{"compound": "wurtzite MgTe", "space_group": "P63mc", "system": "(10-10) surface, 15.8 Å film", "method": "r²SCAN", "nearest-neighbor distance averaged over all atoms [Å]": 2.754, "extent of the slab's atomic coordinates along the surface normal [Å]": 13.64, "shortest interatomic contact [Å]": 2.664}
{"compound": "rock-salt MgS", "space_group": "Fm-3m", "system": "neutral S vacancy, 32-atom cell, Mg-rich", "method": "GGA-PBEsol", "E_f [eV]": 1.3}
{"compound": "RbAsF6", "space_group": "R-3", "system": "(11-20) surface, 3.9 Å film", "method": "HSE03", "E_vac − E_CBM [eV]": 3.3}
{"compound": "In4AlP4Sb", "space_group": "I-4", "method": "MACE-MPA-0 (machine-learned potential)", "ΔHf [eV per atom]": -0.3}
{"compound": "PbSb2Te4", "space_group": "R-3m", "system": "freestanding sheet, 1-layer-thick film", "method": "r²SCAN", "ionization energy [eV]": 5.2}
{"compound": "galena (PbS)", "space_group": "Fm-3m", "system": "(001) slab, 5.9 Å slab", "method": "GGA-PBE", "surface energy σ [J m-2]": 0.1}
{"compound": "Sn3SiC4", "space_group": "P-43m", "system": "neutral C vacancy, 32-atom cell, from the pure elements", "method": "LDA", "remark": "doubtful: it includes the strain energy of another functional's geometry", "E_f [eV]": 1.6}
{"compound": "ZrHf2S4Se2", "space_group": "C2/m", "method": "r²SCAN+D3(BJ)", "cell parameter a [Å]": 13.55, "unit cell dimension b [Å]": 3.680, "unit-cell parameter c [Å]": 8.745, "density ρ [g/cm^3]": 5.799, "nearest-neighbor distance averaged over all atoms [Å]": 2.563, "β (conventional cell) [degrees]": 105.3}
{"compound": "Al5PAs4", "space_group": "I-4m2", "system": "(100) surface, 4.0 Å film", "method": "HSE", "ionization energy [eV]": 6.1}
{"compound": "AgNi", "space_group": "P-6m2", "method": "GGA-PBE", "remark": "doubtful", "density of states within about 0.2 eV of the Fermi energy [states/eV per atom]": 1.050, "spin polarisation of the electronic states near the Fermi level [%]": -43.12}
{"compound": "ZrHfS4", "space_group": "C2/m", "method": "HSE06@PBE", "calculated Eg (direct) [eV]": 1.914}
{"compound": "Si2GeSn", "space_group": "P3m1", "system": "(11-20) slab, 6.2 Å thick hydrogen-passivated film", "method": "r²SCAN", "nucleus-to-nucleus film thickness excluding hydrogen atoms [Å]": 4.213, "minimum pair distance r_min (H atoms omitted) [Å]": 2.397}